According to collision-limit rate theory on PW6B95-D3(BJ)//ωB97X-D3(BJ), the reaction of Sc(NH2)Cl2 with NH3 to form Sc(NH2)2Cl and HCl in the gas phase (remark: the same calculation in ωB97M-V missed its lab check on rates; no saddle was found, and the real rate may be far lower; the pair may be trapped as a complex) has a log10 of an upper limit on the rate constant (cm³ molecule⁻¹ s⁻¹) at 100 °C in the high-pressure limit of -24.7, a log10 of an upper limit on the rate constant (cm³ molecule⁻¹ s⁻¹) at 200 °C in the high-pressure limit of -21.4, a log10 of an upper limit on the rate constant (cm³ molecule⁻¹ s⁻¹) at 300 °C in the high-pressure limit of -19.1 and a log10 of an upper limit on the rate constant (cm³ molecule⁻¹ s⁻¹) at 400 °C in the high-pressure limit of -17.6.
At the collision-limit rate theory on ωB97M-V//ωB97X-D3(BJ) level, the gas-phase ligand-exchange reaction TiH3Cl + AlH3 → TiH4 + AlH2Cl (remark: not checked against measurements; no saddle was found, and the real rate may be far lower; the pair may be trapped as a complex) shows a log10 of an upper limit on the rate constant (cm³ molecule⁻¹ s⁻¹) at 100 °C in the high-pressure limit of -16.0, a log10 of an upper limit on the rate constant (cm³ molecule⁻¹ s⁻¹) at 200 °C in the high-pressure limit of -14.5, a log10 of an upper limit on the rate constant (cm³ molecule⁻¹ s⁻¹) at 300 °C in the high-pressure limit of -13.6 and a log10 of an upper limit on the rate constant (cm³ molecule⁻¹ s⁻¹) at 400 °C in the high-pressure limit of -12.9.
According to collision-limit rate theory on PBE0-D3(BJ)//ωB97X-D3(BJ), gas-phase silyl group transfer between ScBr3 and SiHCl3 producing Sc(SiCl3)Br2 and HBr (remark: not checked against measurements; no saddle was found, and the real rate may be far lower; an atom bridges the metal and another atom in the product) has a log10 of an upper limit on the rate constant (cm³ molecule⁻¹ s⁻¹) at 100 °C in the high-pressure limit of -29.6, a log10 of an upper limit on the rate constant (cm³ molecule⁻¹ s⁻¹) at 200 °C in the high-pressure limit of -25.5, a log10 of an upper limit on the rate constant (cm³ molecule⁻¹ s⁻¹) at 300 °C in the high-pressure limit of -22.8 and a log10 of an upper limit on the rate constant (cm³ molecule⁻¹ s⁻¹) at 400 °C in the high-pressure limit of -20.8.
According to collision-limit rate theory on PW6B95-D3(BJ)//ωB97X-D3(BJ), the gas-phase reaction Hf(CH3O)3Cp + cyclo[NHSiH2NHSiH2] → Hf(NHSiH2NHSiH2OCH3)(CH3O)2Cp (second reactant: a molecular model of a silazane ring of two Si; surface modeled: silicon nitride) (remark: not checked against measurements; no saddle was found, and the real rate may be far lower; the new group bends back onto the metal, which a surface may not allow; a structure keeps a stray imaginary mode; a second search found a slower path, over a saddle) has a log10 of an upper limit on the rate constant (cm³ molecule⁻¹ s⁻¹) at 100 °C in the high-pressure limit of -9.6, a log10 of an upper limit on the rate constant (cm³ molecule⁻¹ s⁻¹) at 200 °C in the high-pressure limit of -9.5, a log10 of an upper limit on the rate constant (cm³ molecule⁻¹ s⁻¹) at 300 °C in the high-pressure limit of -9.5 and a log10 of an upper limit on the rate constant (cm³ molecule⁻¹ s⁻¹) at 400 °C in the high-pressure limit of -9.5.
At the collision-limit rate theory on PW6B95-D3(BJ)//ωB97X-D3(BJ) level, the ligand-exchange reaction InCl3 + Al(N(CH3)2)3 → In(N(CH3)2)Cl2 + Al(N(CH3)2)2Cl in the gas phase (remark: not checked against measurements; no saddle was found, and the real rate may be far lower; the pair may be trapped as a complex) shows a log10 of an upper limit on the rate constant (cm³ molecule⁻¹ s⁻¹) at 100 °C in the high-pressure limit of -9.8, a log10 of an upper limit on the rate constant (cm³ molecule⁻¹ s⁻¹) at 200 °C in the high-pressure limit of -9.7, a log10 of an upper limit on the rate constant (cm³ molecule⁻¹ s⁻¹) at 300 °C in the high-pressure limit of -9.7 and a log10 of an upper limit on the rate constant (cm³ molecule⁻¹ s⁻¹) at 400 °C in the high-pressure limit of -9.6.
According to collision-limit rate theory on ωB97M-V//ωB97X-D3(BJ), the gas-phase protolysis ScCp2Cl + CH3CH2OH → Sc(CH3CH2O)Cp2 + HCl (remark: this method missed its lab check on rates; no saddle was found, and the real rate may be far lower) has a log10 of an upper limit on the rate constant (cm³ molecule⁻¹ s⁻¹) at 100 °C in the high-pressure limit of -18.3, a log10 of an upper limit on the rate constant (cm³ molecule⁻¹ s⁻¹) at 200 °C in the high-pressure limit of -16.8, a log10 of an upper limit on the rate constant (cm³ molecule⁻¹ s⁻¹) at 300 °C in the high-pressure limit of -15.8 and a log10 of an upper limit on the rate constant (cm³ molecule⁻¹ s⁻¹) at 400 °C in the high-pressure limit of -15.1.
At the collision-limit rate theory on ωB97M-V//ωB97X-D3(BJ) level, the reaction of Hf(OH)F3 with H2O to form Hf(OH)2F2 and HF in the gas phase (remark: this method missed its lab check on rates; no saddle was found, and the real rate may be far lower) shows a log10 of an upper limit on the rate constant (cm³ molecule⁻¹ s⁻¹) at 100 °C in the high-pressure limit of -15.4, a log10 of an upper limit on the rate constant (cm³ molecule⁻¹ s⁻¹) at 200 °C in the high-pressure limit of -14.0, a log10 of an upper limit on the rate constant (cm³ molecule⁻¹ s⁻¹) at 300 °C in the high-pressure limit of -13.0 and a log10 of an upper limit on the rate constant (cm³ molecule⁻¹ s⁻¹) at 400 °C in the high-pressure limit of -12.3.
At the collision theory for hard spheres 5 Å across level, the reaction of InF3 with HBr to form InBrF2 and HF in the gas phase (remark: not checked against measurements; no saddle was found, and the real rate may be far lower) shows a log10 of an upper limit on the rate constant (cm³ molecule⁻¹ s⁻¹) at 100 °C in the high-pressure limit of -9.5, a log10 of an upper limit on the rate constant (cm³ molecule⁻¹ s⁻¹) at 200 °C in the high-pressure limit of -9.5, a log10 of an upper limit on the rate constant (cm³ molecule⁻¹ s⁻¹) at 300 °C in the high-pressure limit of -9.4 and a log10 of an upper limit on the rate constant (cm³ molecule⁻¹ s⁻¹) at 400 °C in the high-pressure limit of -9.4.
At the collision-limit rate theory on r²SCAN-D4//ωB97X-D3(BJ) level, the reaction of TiHCl3 with H2 to form TiH2Cl2 and HCl in the gas phase (remark: the same calculation in ωB97M-V missed its lab check on rates; no saddle was found, and the real rate may be far lower) shows a log10 of an upper limit on the rate constant (cm³ molecule⁻¹ s⁻¹) at 100 °C in the high-pressure limit of -35.9, a log10 of an upper limit on the rate constant (cm³ molecule⁻¹ s⁻¹) at 200 °C in the high-pressure limit of -29.9, a log10 of an upper limit on the rate constant (cm³ molecule⁻¹ s⁻¹) at 300 °C in the high-pressure limit of -26.0 and a log10 of an upper limit on the rate constant (cm³ molecule⁻¹ s⁻¹) at 400 °C in the high-pressure limit of -23.3.
According to collision-limit rate theory on PW6B95-D3(BJ)//ωB97X-D3(BJ), the gas-phase ligand-exchange reaction MoH(O)2Cl + BH3 → MoH2(O)2 + BH2Cl (remark: not checked against measurements; no saddle was found, and the real rate may be far lower; the pair may be trapped as a complex) has a log10 of an upper limit on the rate constant (cm³ molecule⁻¹ s⁻¹) at 100 °C in the high-pressure limit of -16.3, a log10 of an upper limit on the rate constant (cm³ molecule⁻¹ s⁻¹) at 200 °C in the high-pressure limit of -14.7, a log10 of an upper limit on the rate constant (cm³ molecule⁻¹ s⁻¹) at 300 °C in the high-pressure limit of -13.7 and a log10 of an upper limit on the rate constant (cm³ molecule⁻¹ s⁻¹) at 400 °C in the high-pressure limit of -13.0.
At the collision-limit rate theory on CCSD(T)//ωB97X-D3(BJ) level, the reaction of NbH3Cl2 with H2 to form NbH4Cl and HCl in the gas phase (remark: the same calculation in ωB97M-V missed its lab check on rates; no saddle was found, and the real rate may be far lower) shows a log10 of an upper limit on the rate constant (cm³ molecule⁻¹ s⁻¹) at 100 °C in the high-pressure limit of -36.4, a log10 of an upper limit on the rate constant (cm³ molecule⁻¹ s⁻¹) at 200 °C in the high-pressure limit of -30.3, a log10 of an upper limit on the rate constant (cm³ molecule⁻¹ s⁻¹) at 300 °C in the high-pressure limit of -26.3 and a log10 of an upper limit on the rate constant (cm³ molecule⁻¹ s⁻¹) at 400 °C in the high-pressure limit of -23.5.